Simulation summary

* hexagonal FLaSe [P63/mmc, hexagonal], hole carriers: HSE06 with spin–orbit coupling highest power factor over relaxation time (300 K) 6.3 ×10¹⁰ W/(m K² s), highest power factor over relaxation time (600 K) 17 ×10¹⁰ W/(m K² s), highest power factor over relaxation time (900 K) 31 ×10¹⁰ W/(m K² s)
* CuInTeS [I212121], holes: r2SCAN with spin–orbit coupling (remark: The undoped crystal's own electrons and holes change the coefficient by 10 μV/K or more up to 10¹⁸ per cm³ at 300 K, up to 10¹⁹ at 600 K and up to 10²⁰ at 900 K, and the second set's often at heavier doping and lower temperature too. Those values, of which some even have their sign reversed, hang on the gap, and on giving electrons and holes the same relaxation time. r2SCAN usually makes a gap too narrow. HSE06 gives these bands a gap of 0.71 eV) highest power factor over relaxation time (300 K) 11 ×10¹⁰ W/(m K² s), highest power factor over relaxation time (600 K) 34 ×10¹⁰ W/(m K² s), highest power factor over relaxation time (900 K) 53 ×10¹⁰ W/(m K² s)
* G-La2Si2O7 [P21/c], at 600 K: DFT (r2SCAN) cubic forces at classical thermal displacements percent of harmonic 20, four phonon percent of heat carrying phonons scattering 19, tunnelling percent of conductivity 58
* monoclinic LaNb3O9 [C2, monoclinic]: DFT (r2SCAN) spontaneous polarisation 33.7 μC/cm², switching barrier upper bound 1.1 meV/atom, polar well depth upper bound 1.1 meV/atom, ideal switching field upper bound 1.1 MV/cm, non-polar reference's energy above the crystal 1.1 meV/atom